Simulation summary

Calculations on triclinic Au2Sc3F15 (P-1) with r²SCAN+rVV10 yield a ρ_calc of 3.79 g/cc, a formation energy with respect to competing phases of 49 meV per atom and an atomisation energy per atom of 4.66 eV per atom. Calculations on monoclinic rubidium hydroxide (RbOH) (P2_1/c) with GGA-PBE yield a calculated bandgap energy of 3.42 eV. With r²SCAN+rVV10, we obtain for orthorhombic Cs2CuGaCl6 (Imm2) a ρ_calc of 3.94 g/cc, a formation energy with respect to competing phases of 46 meV per atom and an atomisation energy per atom of 3.33 eV per atom. Experimentally, AlSb (zincblende, F-43m) has a formation enthalpy of -50.2 kJ/mol (300 K). With r²SCAN+rVV10, we obtain for cubic aluminum antimonide (AlSb) (I-43d) a formation energy of -0.05 eV per atom. Calculations on orthorhombic BaCaDy2Se4S (Cmc2_1) with GGA-PBE yield a formation energy of -2.01 eV per atom. With r²SCAN, we obtain for cubic K2LiCuF6 (Fm-3m) a ρ_calc of 3.54 g/cc, a formation energy with respect to competing phases of -40 meV per atom and an atomisation energy per atom of 3.88 eV per atom. Calculations on tetragonal indium monofluoride (InF) (P4/nmm) with r²SCAN+rVV10 yield a ρ_calc of 5.99 g/cc, a formation energy with respect to competing phases of 19 meV per atom, an atomisation energy per atom of 3.64 eV per atom and a N(EF) of 0.07 per eV per atom. Calculations on ScMnCo2Ge2 (Pmn21) with r²SCAN yield a maximum local magnetic moment of 3.86 μB, a μ0M of 0.00 T, a Fermi-level spin polarization magnitude of 0.0 % and an energy of the lowest non-ferromagnetic order relative to the ferromagnetic state of -9 meV per magnetic atom. With r²SCAN, we obtain for Ni2ZrAl (Fm-3m) a formation energy of -0.61 eV per atom. With GGA-PBE, we obtain for KAuSn (P63/mmc) an atomic volume of 33.8 Å³/atom. With HSE, we obtain for rhombohedral sodium yttrium chloride (Na3YCl6) (R-3) a calculated bandgap energy of 6.80 eV. With r²SCAN+U, we obtain for orthorhombic Fe3O2F4 (Amm2) a ρ_calc of 4.47 g/cc and a formation energy with respect to competing phases of 36 meV per atom. Calculations on tetragonal LiBaBr3 (I4/mcm) with r²SCAN+rVV10 yield a formation energy of -2.18 eV per atom. With r²SCAN, we obtain for tetragonal copper(I) perrhenate (CuReO4) (I-4) a calculated bandgap energy of 1.66 eV. Calculations on orthorhombic Li5Sn (Cmcm) with r²SCAN yield a calculated bandgap energy of 0.00 eV. Calculations on cubic NaCu3Co4O12 (Im-3) with r²SCAN yield a maximum local magnetic moment of 0.30 μB, a μ0M of 0.13 T, a Fermi-level spin polarization magnitude of 100 % and an energy of the lowest non-ferromagnetic order relative to the ferromagnetic state of 30 meV per magnetic atom. With HSE, we obtain for monoclinic La4N2Se3 (C2/c) a calculated bandgap energy of 2.40 eV. With HSE, we obtain for tetragonal LiPbIrF6 (I-4) a calculated Eg (direct) of 3.96 eV. Calculations on hexagonal CsGdPt6Be2 (P6/mmm) with r²SCAN yield a net spin moment of 0.71 μB/atom. When B12C3 (boron carbide type, R-3m) is measured, the density is 2.52 g/cm³. When B4C (R-3m) is measured, the cohesive energy is 3020 kJ/mol. Calculations on B4C (Cm) with GGA-PBE yield a ρ_calc of 2.53 g/cc, a formation energy with respect to competing phases of -35 meV per atom and an atomisation energy per atom of 6.67 eV per atom. Calculations on lutetium hafnate pyrochlore with HSE yield an atomic volume of 12.7 Å³/atom. Calculations on trigonal Hf2Ni2Sn (P-3m1) with r²SCAN yield a formation energy of -0.40 eV per atom. Calculations on monoclinic InAl3Se6 (Pc) with HSE yield a calculated Eg (direct) of 2.37 eV. Calculations on orthorhombic Na2TiN2 (Ibam) with HSEsol yield an atomic volume of 14.3 Å³/atom. Calculations on Ti2AlN (P63/mmc) (plane: (0 0 1), along: 1 0 0) with r²SCAN yield an ideal shear strength on the (001) plane along the a axis of 14.5 GPa and a shear strain at maximum shear stress of 15 %. Calculations on monoclinic K2Ta3Cl9 (C2/m) (gap: HSE06, wavelength: 589, thickness: 500) with r²SCAN+rVV10 yield a calculated EP at the smallest direct gap of 0.00 eV. Calculations on orthorhombic calcium peroxide (CaO2) (Immm) with r²SCAN yield an atomic volume of 12.7 Å³/atom. Calculations on monoclinic praseodymium niobate with r²SCAN (remark: 4f moments left out) yield a net spin moment of 0.00 μB/atom. Calculations on TaMnB (P-62m) (double counting: fixed, kelvin: 600) with PBEsol+DMFT at 600 K with a fixed double counting yield a magnetic-ion contribution to the states at the poorer edge of the DMFT gap (0 if there is no gap or a wide band sets it) of 0.0 %. Calculations on orthorhombic NpReB4 (Pbam) with r²SCAN yield a formation energy of -0.58 eV per atom. With r²SCAN+rVV10, we obtain for tetragonal cadmium germanium nitride (CdGeN2) (I-42d) a calculated bandgap energy of 1.23 eV. With r²SCAN+rVV10, we obtain for CdPdCl6 (C2) a reaction energy for Cl2 evolution of 0.85 eV per molecule and a first-stage gravimetric Cl2 release capacity of 8.2 %.